DFT results

HSE06 gives interstitial H near the SiO₂/Si(110) interface (2.2 Å on the Si side of interface 1, coordinated by 2 Si at charge +1 and by 1 Si at charge -1) (remark: one site in one model) a net spin magnetic moment in charge state -1 of 0.00 μB, a shortest bond distance from the H atom, to a neighbouring Si, charge state -1 of 1.725 Å and an IAO charge on the hydrogen atom (q = -1) of -0.27 e.
HSE06 gives a-SiO₂/a-InGaZnO₄ interface with a nearby oxygen vacancy (6.3 Å from interface 2 in a-InGaZnO₄, coordinated by 2 In and 2 Zn) (remark: one site in one model) a net spin magnetic moment in charge state 0 of 0.00 μB and a minimum Zn–Zn distance across the vacancy (q = 0) of 2.66 Å.